Within rev-vdW-DF2, Sc_{Sr} in Sn2Zn2CaSr [No. 156] (1 out of 4) is found to have a D(E) averaged from about 0.4 eV below to about 0.4 eV above EF of 0.281 states/eV per atom. Ti10TaNb [C2/m] was studied in optB88-vdW, where its D(E) averaged from about 0.4 eV below to about 0.4 eV above EF equals 1.620 states/eV per atom. Neutral Mg_{i} in In3RhMg2 [No. 51] (calculated in a cell of 24 atoms) was studied in WC, where its D(E) averaged from about 0.4 eV below to about 0.4 eV above EF equals 0.300 states/eV per atom. Neutral V_{Rh} in Co2RhNb [No. 123] (calculated in a cell of 32 atoms) was studied in DFT-PBEsol, where its D(E) averaged from about 0.4 eV below to about 0.4 eV above EF equals 1.024 states/eV per atom. A neutral N interstitial in Ti2MoPd [Fm-3m] (32-atom cell) was studied in MS0, where its D(E) averaged from about 0.4 eV below to about 0.4 eV above EF equals 0.549 states/eV per atom. Fe_{In} (site 2 of 2) in In3Y9N2 [No. 164] (1 out of 6) was studied in r2SCAN+rVV10, where its D(E) averaged from about 0.4 eV below to about 0.4 eV above EF equals 0.619 states/eV per atom, its spin polarization near EF equals -16.30 %, its net spin magnetic moment per cell equals 0.559 Bohr magnetons and its maximum local spin moment equals 3.246 Bohr magnetons. Ir_{Ti} (12-fold site) in Ti5Se4 [No. 87] (1 out of 15) was studied in OFR2, where its D(E) averaged from about 0.4 eV below to about 0.4 eV above EF equals 0.778 states/eV per atom. Within DFT (r2SCAN), ZnCu3Ba4 [No. 25] (remark: doubtful: it relaxed to a cell whose proportions differ from the given one's by over 8%) is found to have a D(E) averaged from about 0.4 eV below to about 0.4 eV above EF of 0.764 states/eV per atom. Neutral Zn_{Cu} in Zn3Cu2Ca [No. 191] (calculated in a cell of 36 atoms) was studied in TASK, where its D(E) averaged from about 0.4 eV below to about 0.4 eV above EF equals 0.391 states/eV per atom. Within SCAN+rVV10, neutral V_{Sr} in PdSrP [No. 187] (calculated in a cell of 24 atoms) is found to have a D(E) averaged from about 0.4 eV below to about 0.4 eV above EF of 0.540 states/eV per atom. Pt2Si3 [No. 194] was studied in hybrid DFT (HSE06), where its D(E) averaged from about 0.4 eV below to about 0.4 eV above EF equals 0.214 states/eV per atom. Within DFT-PBEsol, neutral Sr_{i} in Rh6SrSbAs3 [No. 187] (calculated in a cell of 33 atoms) is found to have a D(E) averaged from about 0.4 eV below to about 0.4 eV above EF of 0.473 states/eV per atom.